Calculated properties

crystal; case; theory; remark; result
gaseous IrHCl2; name: dichlorohydridoiridium; ωB97M-V//ωB97X-D3(BJ); -; "change in the cation's energy on relaxing from the neutral's geometry -0.04 eV; change in the anion's energy on relaxing from the neutral's geometry -0.16 eV"
gaseous SnMeI3; name: triiodo(methyl)tin; ωB97M-V//ωB97X-D3(BJ); -; "change in the cation's energy on relaxing from the neutral's geometry -0.69 eV; change in the anion's energy on relaxing from the neutral's geometry -1.23 eV"
gaseous MoBr(CO)4; name: bromotetracarbonylmolybdenum; ωB97M-V//ωB97X-D3(BJ); a ground state's spin is unsure; change in the cation's energy on relaxing from the neutral's geometry -0.45 eV
gaseous RuBr2(CO)2; name: dibromodicarbonylruthenium; ωB97M-V//ωB97X-D3(BJ); a ground state's spin is unsure; change in the cation's energy on relaxing from the neutral's geometry -0.22 eV
gaseous TaCl5(CO); name: carbonylpentachlorotantalum; ωB97M-V//ωB97X-D3(BJ); -; "change in the cation's energy on relaxing from the neutral's geometry -0.89 eV; change in the anion's energy on relaxing from the neutral's geometry -0.57 eV"
gaseous TiCl3(OCH2CF3); name: trichloro(2,2,2-trifluoroethoxo)titanium; ωB97M-V//ωB97X-D3(BJ); -; "change in the cation's energy on relaxing from the neutral's geometry (the cation is rearranged) -0.81 eV; change in the anion's energy on relaxing from the neutral's geometry -0.80 eV"
gaseous HfF2(OH); name: difluoro(hydroxo)hafnium; ωB97M-V//ωB97X-D3(BJ); -; "change in the cation's energy on relaxing from the neutral's geometry -0.30 eV; change in the anion's energy on relaxing from the neutral's geometry -0.06 eV"
gaseous MoO2Cl2(AsH3); name: (arsine)dichlorodioxomolybdenum; ωB97M-V//ωB97X-D3(BJ); -; "change in the cation's energy on relaxing from the neutral's geometry -1.30 eV; change in the anion's energy on relaxing from the neutral's geometry (the anion is in loosely held pieces) -1.13 eV"
gaseous ZrF(NH2); name: amidofluorozirconium; ωB97M-V//ωB97X-D3(BJ); a ground state's spin is unsure; "change in the cation's energy on relaxing from the neutral's geometry -0.18 eV; change in the anion's energy on relaxing from the neutral's geometry -0.05 eV"
gaseous GaMe3; name: trimethylgallium (TMGa); ωB97M-V//ωB97X-D3(BJ); -; change in the cation's energy on relaxing from the neutral's geometry -1.00 eV
gaseous Os(OH); name: hydroxoosmium; ωB97M-V//ωB97X-D3(BJ); -; "change in the cation's energy on relaxing from the neutral's geometry -0.05 eV; change in the anion's energy on relaxing from the neutral's geometry -0.25 eV"
gaseous ZrOI2; name: diiodooxozirconium; ωB97M-V//ωB97X-D3(BJ); -; "change in the cation's energy on relaxing from the neutral's geometry -0.80 eV; change in the anion's energy on relaxing from the neutral's geometry -0.21 eV"
gaseous GaH3(PH3); name: trihydrido(phosphine)gallium; ωB97M-V//ωB97X-D3(BJ); -; change in the cation's energy on relaxing from the neutral's geometry (the cation is in loosely held pieces) -2.10 eV
gaseous Mo(CO)2; name: dicarbonylmolybdenum; ωB97M-V//ωB97X-D3(BJ); a ground state's spin is unsure; "change in the cation's energy on relaxing from the neutral's geometry -0.61 eV; change in the anion's energy on relaxing from the neutral's geometry -0.11 eV"
gaseous GeCl(OH); name: chloro(hydroxo)germanium; ωB97M-V//ωB97X-D3(BJ); -; "change in the cation's energy on relaxing from the neutral's geometry -0.60 eV; change in the anion's energy on relaxing from the neutral's geometry -0.26 eV"
gaseous WOCl2; name: dichlorooxotungsten; ωB97M-V//ωB97X-D3(BJ); a ground state's spin is unsure; "change in the cation's energy on relaxing from the neutral's geometry -0.30 eV; change in the anion's energy on relaxing from the neutral's geometry -0.05 eV"
gaseous GeCl2(NMe3); name: dichloro(trimethylamine)germanium; ωB97M-V//ωB97X-D3(BJ); -; change in the cation's energy on relaxing from the neutral's geometry -0.64 eV